| crystal | symmetry | case | method | remark | result |
|---|---|---|---|---|---|
| B3-type AlN with Gd at 33.3% cation-site occupancy | - | no applied stress, one SQS realization with cell contents Al32Gd16N48 | DFT-LDA | not checked against measurements | unit-cell parameter a 4.631 angstrom |
| CoSi2 | Fm-3m | slip by 1/2[1-10] on (111), between atomic planes 1.53 Å apart | RPBE on r²SCAN geometries | not checked against measurements | γ_usf, relaxed parallel as well as perpendicular to the slip plane 1318 mJ/m² |
| Pt | Fm-3m | cleavage on the (111) plane, cut between atomic planes 2.27 Å apart | r2SCAN meta-GGA | a lower, probably false magnetic state was set aside | tensile stress across the cleavage plane when rigidly opened by 1.4 Å 10.5 GPa; tensile stress across the cleavage plane when rigidly opened by 1.9 Å 5.13 GPa; tensile stress across the cleavage plane when rigidly opened by 2.6 Å 1.60 GPa; tensile stress across the cleavage plane when rigidly opened by 3.6 Å 0.29 GPa |
| α-cristobalite SiO2(101) with 4.9 single silanols per nm² | - | reacted Sn(iPr)(NMe2)3 (turned into C9H27N3Sn (with H2 from the slab, on O)), coverage 0.61 per nm² | r²SCAN on r²SCAN+rVV10 geometries | other products may be lower | adsorbate-induced vacuum level shift relative to the adsorbate-free surface -1.31 eV |
| Si(001)-(2×1):H | - | reaction GaCl3(g) + H* → GaCl2* + HCl(g) (exchange with a surface group; the two bonds swap partners) at a surface Ge atom next to Ge, A = 2.36 nm² per surface cell | RPBE//r²SCAN+rVV10 | not checked against measurements | adsorption energy of the reactant before it reacts (negative values mean binding) 0.08 eV; energy of reaction between isolated reactants and isolated products 0.26 eV; reaction energy excluding product desorption (separated reactants to adsorbed products) 0.43 eV; desorption energy E_des (gaseous product) -0.17 eV |
| gaseous SbMe | - | name: methylantimony | ωB97X-D3(BJ) | - | antimony–carbon distance 2.153 angstrom |
| rock-salt titanium mononitride | #225 | H_N | RPBE | not checked against measurements | one third of the trace of the isotropic elastic dipole tensor, Tr(P)/3 (positive if the defect expands the lattice) -0.4 eV |
| Al-doped HfO2/SiO2 bilayer on the Si(001) substrate | - | mean line of the regular O atoms inside the amorphous HfO2 in a stack | PBEsol on HSE06 geometries | one small model of the interface | std. dev. over atoms of the initial-state O 1s BE shift 0.23 eV |
| gas-phase dissociative ionization e⁻ + RhCp(CO)(N2) → Rh(CO)(N2) + Cp⁺ + 2 e⁻ | - | - | B2GP-PLYP-D3(BJ)//ωB97X-D3(BJ) | not checked against measurements | thermochemical reaction threshold ΔE(0 K) 11.67 eV |
| C2H2(ads) → 2 CH(ads) on Rh(111) with 11.9 preadsorbed O atoms per nm² | - | in-plane cell area 1.01 nm² | harmonic transition-state theory on r²SCAN+rVV10//rev-vdW-DF2 | the same calculation in rev-vdW-DF2 missed its lab check on clean surfaces' barriers; the layer rearranges into a higher form than its reference, and a lower one may exist; any barrier to entering the layer is left out; the slab's lower magnetic state isn't used | log10 of the reactive uptake coefficient at 300 °C, excluding site blocking by the layer -0.1 |
| amorphous indium gallium zinc oxide with an atomic ratio of In:Ga:Zn = 10:1:1 | - | O atom (bonded to 3 In and 1 Zn; 2.70 Å from the defect) at an O vacancy holding two H (charge 0; as two H on metals; the missing O was bonded to 3 In and 1 Zn; nearest metals In at 2.1 Å, In at 2.2 Å, Zn at 2.3 Å, In at 3.1 Å and In at 3.2 Å) | r2SCAN meta-GGA | not checked against measurements; a learned potential made the glass; with the core hole its sign may differ | initial-state contribution to the O 1s binding energy shift from the average over O atoms in the defect-free film -0.10 eV; initial-state oxygen 1s core-electron binding energy minus that of the same atom without the defect 0.11 eV |
| the reaction MoF2* + H* → MoF* + HF* on Si-terminated hexagonal MoSi2(10-11) | - | - | rev-vdW-DF2 | this method missed its lab check; the saddle is only one stage's, and another may be higher; DFT didn't follow the whole path | E_TS − E_IS, with the reactants adsorbed separately as the initial state 1.29 eV |
| HfF4 (amorphous) | - | ligand transfer F* + Al(CH3)3 → CH3* + AlF(CH3)2, which hands CH3 to a top Hf atom (originally bonded to 6 F), surface area of 1.39 nm² per cell | r²SCAN+rVV10 | not checked against measurements; one site of one small amorphous model | ΔE_ads before reaction (negative if bound) -1.49 eV; E_rxn, isolated reactants to isolated products 0.22 eV; E(adsorbed products) − E(separated reactants) -1.63 eV; desorption energy of the product molecule 1.85 eV |
| the reaction HiPr-amd* → iPr-amd* + H* on Co/Si-terminated CoSi(100) | - | HiPr-amd: N,N'-diisopropylacetamidine, iPr-amd: N,N'-diisopropylacetamidinate | RPBE//rev-vdW-DF2 | not checked against measurements | reaction energy with each species adsorbed separately -0.57 eV |
| reactant complex of the gas-phase reaction Si(CH3)3(NHSi(CH3)3) + HOSiH2OSiH2OH → Si(CH3)3(OSiH2OSiH2OH) + Si(CH3)3(NH2) | - | singlet; path: proton relay through the neighboring OH; second reactant: a molecular model of a pair of neighbouring silanols; surface modeled: silica | PW6B95-D3(BJ)//ωB97X-D3(BJ) | not checked against measurements | H − H(separated reactants) at 298 K -45.0 kJ mol⁻¹ |
| the gas-phase reaction AlMe2(OEt) → AlMe(OEt) + Me | - | - | a collision-limit estimate on CCSD(T)//PBE0-D3(BJ) | not checked against measurements | log10 of an upper bound on the high-pressure rate constant in s⁻¹ at 200 °C -20.0; log10 of an upper bound on the high-pressure rate constant in s⁻¹ at 300 °C -13.4; log10 of an upper bound on the high-pressure rate constant in s⁻¹ at 400 °C -8.7 |
| one Cl adatom on unsupported puckered single-layer GeS | - | - | dielectric-dependent range-separated hybrid r²SCAN | - | most stable charge state for E_F at midgap -1 e; maximum stable charge state 1 e; lowest thermodynamically stable charge state -1 e |
| intermediate in the aqueous cleavage of the Si-N bond of Si(OH)3-NH2 (a cluster model of silicon nitride) by water | - | 1 further explicit water, in pure water, associative path; at this point: adduct | ωB97M-V/SMD//B3LYP-D4 | - | Si(central)–N(leaving) Wiberg index 0.41; IAO charge on the central Si atom 1.87 e; IAO charge on the leaving N -0.76 e |
| gas-phase dissociative ionization e⁻ + TaCl3(OtBu) → TaCl3 + OtBu⁺ (rearranged) + 2 e⁻ | - | - | PBE0-D3(BJ)//ωB97X-D3(BJ) | not checked against measurements; a ground state's spin is unsure | thermochemical reaction threshold ΔE(0 K) 10.56 eV |
| amorphous indium gallium zinc oxide with an atomic ratio of In:Ga:Zn = 1:1:4 | - | Zn atom (bonded to 4 O; 3.92 Å from the defect) at interstitial H (charge -1; as H on metal; nearest metals In at 1.8 Å, In at 2.0 Å, Zn at 3.0 Å, Zn at 3.0 Å and Zn at 3.2 Å) | LAK on r²SCAN geometries | such values missed their lab check; a learned potential made the glass; usually not the lowest form at this charge; includes a lasting rearrangement of the glass | zinc-67 quadrupolar coupling C_Q 25.4 MHz |
| a parallel bilayer of SnS2 on ZrS2 in AbC CaB stacking | - | sites lettered from the bottom, anions in capitals, strained to a common lattice | rev-vdW-DF2 | not checked against measurements; sensitive to the choice of valence shells | stacking energy relative to AbC AbC 78.85 meV per unit cell; interlayer spacing d (between the facing atomic planes) 3.542 angstrom |
| gaseous Fe(tfac)3 | - | tfac: trifluoroacetylacetonato | PBE0-D3(BJ) | a ground state's spin is unsure | energy of the doublet relative to the sextet 64.7 kJ/mol; energy of the quartet relative to the sextet 80.8 kJ/mol |
| Co(CH2CCH2)(CO) on Co(0001) | - | - | r²SCAN+rVV10//rev-vdW-DF2 | the same calculation in rev-vdW-DF2 missed its lab check | formation energy w.r.t. Co(s) + CH4(g) + H2O(g) + H2(g) 5.13 eV |
| hydrogen-covered silicon (001)-2×1 surface with a single tin atom in the nearest like top-layer site without a bond to the reaction site | - | reaction H* + H* → H2(g) (recombinative desorption) at the two atoms of one dimer (Si-H and Si-H), A = 2.36 nm² per surface cell | transition-state theory on r²SCAN+rVV10 | this method missed its lab check on barriers | log10 of the rate constant in s⁻¹ at 400 °C -6.2; log10 of the rate constant in s⁻¹ at 600 °C -1.7; log10 of the rate constant in s⁻¹ at 800 °C 1.2; log10 of the rate constant in s⁻¹ at 1000 °C 3.1 |